Simulation summary

| Compound | Method | Remark | Activation barrier from the adsorbed reactant [eV] |
|---|---|---|---|
| surface reaction SiH(ads) → H(ads) + Si(ads) on Cu(111) | optB88-vdW//rev-vdW-DF2 | the same calculation in rev-vdW-DF2 missed its lab check | 0.49 |
| reaction TiCpNCl* → TiCpCl* + N* on N/Ti-terminated TiN(100) | RPBE//rev-vdW-DF2 | - | 2.64 |